First-principles data

crystal; space group; system; theory; remark; substitution energy E_sub [eV]
SiGe; Imm2; Al substituting for Si (site 1 of 3), 1 in 15; revPBE; doubtful: it includes the strain energy of another functional's geometry; 0.5
CdGa2GeN4; I-4; Hg substituting for Cd, under +1.5% of biaxial strain in the (001) plane, 1 in 4; PET-OMat-S (machine-learned potential); -; 1.4
triclinic Si₄CGe₃; P1; B atom occupying a C lattice site (B_C), 1/4 substitution; LDA; -; -0.8
orthorhombic Ta₂CN; Pmma; H atom occupying a N lattice site (H_N), 1/8 substitution; RPBE; doubtful: it includes the strain energy of another functional's geometry; 2.9